Simulation summary

[AM05] SnZn3Se4 in I-42m: enthalpy of formation = -0.47 eV/atom